First-principles data

Formula  Space group  System  Method  Remark  Result
amorphous InGaZnO4 with a low mass density of 4.75 g cm⁻³  -  O atom (bonded to 3 In and 1 Zn at 2.10 to 2.43 Å), quenched structure 3, no defects  LAK on r²SCAN geometries  such values missed their lab check; a learned potential made the glass  ¹⁷O QCC (C_Q) 2.79 MHz
the complex stacking fault on (1 1 1) with displacement vector 1/6[1 1 -2] in L12 Al3Li  -  -  r²SCAN + Landauer transport  this method missed its lab check on pure metals' clean boundaries  specific resistance 0.335 fΩ m²; mean reflection coefficient for electrons 23.2 %; Landauer G/A 0.6908 ×10¹⁵ S/m²
nitrided SiO2 on the 4H-SiC{0001} faces  -  Si atom (bonded to 3 C at 1.89 to 1.90 Å and 1 Si at 2.45 Å; 1.5 Å from the defect's centre; 0.7 Å into the 4H-SiC from the interface at the Si face (0001) of 4H-SiC) at an O vacancy (charge 0; 0.9 Å into the amorphous SiO2 from the interface at the Si face (0001) of 4H-SiC) in a stack  PBEsol ΔSCF on HSE06 geometries  atoms' shifts narrowly missed their lab check; one small model of the interface; the frozen core made Si's shifts 12% too large in test molecules  Si 2p core-level shift relative to the mean binding energy inside defect-free 4H-SiC -0.22 eV; Si 2p ΔBE (initial-state part, ref. mean BE inside 4H-SiC without the defect) -0.17 eV; screening term in ΔE_B(Si 2p), with the mean line inside the defect-free 4H-SiC taken as zero -0.05 eV
Ca3Hg2  P4/mbm  r2SCAN-optimized geometry  PBEsol + Boltzmann transport with a constant mean free path  the same calculation in r2SCAN missed its lab check  295 K ordinary Hall coeff. (low field, B along a, − for electrons, + for holes) -2.07 ×10⁻¹⁰ m³/C; weak-field ordinary Hall constant at 295 K for a c-axis field (positive if hole-like) 4.33 ×10⁻¹⁰ m³/C; ordinary ⟨R_H⟩ (295 K, B → 0, orientation average) 0.066 ×10⁻¹⁰ m³/C
dissociation of adsorbed CH3C(CH3)NCCH into adsorbed CH3C(CH2)NCCH and H on the Co/Si-terminated CoSi(100) surface  -  -  rev-vdW-DF2  -  transition-state C–H bond length for the bond being broken 1.69 Å; abs(ν_imag) at the TS, rigid slab 558 cm⁻¹; Q_ads^TS (Bader, net) -1.73 e; ZPE(TS) − ZPE(reactant state) -0.15 eV
gas-phase dissociation SnMe2Cl2⁺ → SnMe2Cl + Cl⁺  -  -  ωB97M-V//ωB97X-D3(BJ)  not checked against measurements  energy of dissociation at 0 K 7.27 eV
pristine Cu(111)  -  one impact of a neutral 25 eV Ar atom, θ = 0° from the surface normal, impact parameters b_1 = 1.39 Å and b_2 = 1.43 Å (both top-layer Cu), T_slab = 0 K, depth = 0 at the topmost host atom, negative above  r²SCAN molecular dynamics  one trajectory, not a mean  ΔE_pot at 1.2 fs -0.03 eV; ΔE_pot at 7.1 fs 0.01 eV; ΔE_pot at 13 fs 0.37 eV; ΔE_pot at 19.1 fs 1.90 eV; ΔE_pot at 25.5 fs 7.25 eV; ΔE_pot at 30.1 fs 13.23 eV
CF2 on amorphous Si2N2O with NH2, OH and NH surface densities of 1.7, 3.4 and 3.4 nm⁻²  -  associative (non-dissociative) adsorption at 0.85 nm⁻²  r²SCAN+rVV10  one small patch, and a learned potential made the glass; the surface is metastable, as it has a lower form; at best metastable, as a reacted form is lower in r2SCAN+rVV10  closest bonding distance of adsorbate C to surface N 1.59 Å; shortest hydrogen bond donated by surface O-H groups, H···F distance 1.99 Å; largest Δd(C-F) on adsorption 0.102 Å
cleavage of adsorbed NH2 into adsorbed NH and one H adatom on the Si-terminated (021) face of TiSi2 in the C49 structure (lattice constants ordered a < c < b)  -  -  harmonic transition-state theory on optB88-vdW//rev-vdW-DF2  the same calculation in rev-vdW-DF2 missed its lab check on barriers  log₁₀ of the forward rate constant k_f (s⁻¹) at 200 °C 2.1; log₁₀ of the forward rate constant k_f (s⁻¹) at 300 °C 4.0; log₁₀ of the forward rate constant k_f (s⁻¹) at 400 °C 5.3; log10 of the reverse rate constant in s⁻¹ at 300 °C, per site at unit coverages 3.4
bare Pnma-NiSi(010) (shortest cell edge along b)  -  surface Ni atom (bonded to 4 Si, and to Si of the adsorbate; level with the adsorbate-free surface's top heavy atom) beside reacted Si2Cl6 (split into Cl4Si2 (on Ni and Si) and 2 × Cl (on Si)), 0.89 nm⁻² coverage  r²SCAN ΔSCF on r²SCAN+rVV10 geometries  its lab check passed, but had no case like this; the thin slab distorts; the surface is metastable, as it has a lower form; other products may be lower  Ni 2p3/2 BE shift from the substrate signal -0.02 eV; initial-state term of ΔE_B(Ni 2p3/2) relative to the substrate line -0.04 eV; final-state component of the Ni 2p3/2 CLS (referenced to the substrate line) 0.02 eV
the reaction AlH2I* → AlHI* + H* on Mo(110)  -  -  rev-vdW-DF2  -  transition-state Al–H bond length for the bond being broken 2.16 Å; abs(ν_imag) at the TS, rigid slab 440 cm⁻¹; Q_ads^TS (Bader, net) -0.32 e; ZPE(TS) − ZPE(reactant state) -0.06 eV
Ru(tmm) adsorbed on Ru(10-15)  -  tmm: trimethylenemethane  optB88-vdW//rev-vdW-DF2  the same calculation in rev-vdW-DF2 missed its lab check  formation energy relative to Ru(s), CH4(g) and H2(g) 2.38 eV